Calculated properties

[DFT (r2SCAN)] one additional Br atom incorporated in an amorphous WN matrix, in one cell, at the most stable site, with nearby atoms W 2.55, W 2.58, W 2.58, N 2.63, N 2.71, N 2.81, N 2.81, W 3.02, W 3.21, W 3.22 Å away (remark: a most stable site has a host atom moved to another place, and a lower one may have been missed; a learned potential made the glass): Bader charge of Br = -0.43 e, rough partial volume of Br = 17.0 Å³, largest displacement of a host atom (one of N) = 1.81 Å